Simulation summary

Formula	Space group	System	Method	Result
Ta2WSi2	P4/mbm	neutral Ta vacancy, 30-atom cell	DFT-PBEsol	density of states within about 0.4 eV of the Fermi energy 0.500 states/eV per atom
orthorhombic intermetallic HfZrCoNi(110) surface	Amm2	d$_{slab}$ = 5.0 Å	vdW-DF2	calculated bandgap energy 0.00 eV